Calculated properties

Calculations on the etch step (*N)2(*NH)SiCl + HCl(g) → (*N)(*NH)SiCl2 + *NH (HCl breaking the Si-N back bond (to *N)) on NH2/NH-terminated β-Si3N4(0001) (6.0 NH2/nm², 6.0 NH/nm²) (1.50 nm² surface cell) with r2SCAN+rVV10 (remark: the saddle covers only part of the step) yield a zero-point correction to the transition-state energy (relative to the separated reactants) of 0.12 eV. Calculations on the etch step (*O)2SiF2 + HCl(g) + NH3(g) → (*O)SiClF2 + *OH + NH3(g) (HCl breaking the Si-O back bond, with NH3 as the proton's relay; once the site has reacted with 1 HF) on (101)-oriented α-cristobalite SiO2 with 4.9 single surface silanol groups per square nanometer (1.63 nm² surface cell) with r2SCAN+rVV10 (remark: the saddle covers only a later part of the step) yield a zero-point correction to the transition-state energy (relative to the separated reactants) of 0.19 eV. With r2SCAN+rVV10, we obtain for the reaction Ge-Ge + HCl → Ge-Cl + H-Ge of one molecule with one Ge-Ge bond in amorphous GeSe (at one 2.6 Å bond picked for a low transition state, with the attacked Ge bonded to 3 Se and 1 Ge, and the leaving Ge to 2 Se and 1 Ge at angles of 92° and 93° to the bond) (remark: a learned potential made the glass; the highest of 2 saddles; the attacked bond doesn't fully break) a zero-point correction to the transition-state energy (relative to the free gas and the empty glass) of -0.02 eV. With r2SCAN+rVV10, we obtain for the reaction Si-O + H2S → Si-SH + H-O of one molecule with one Si-O bond in Si2N2O (amorphous) (site selected for a low-energy activated complex, Si–O distance 1.63 Å, first shell of 3 O and 1 N for the attacked Si and 2 Si for the leaving O, Si–O–Si = 122°) (remark: a learned potential made the glass; the attacked bond doesn't fully break) a zero-point correction to the transition-state energy (relative to the free gas and the empty glass) of 0.00 eV and a zero-point correction to the reaction energy (from the free gas and the empty glass) of 0.16 eV.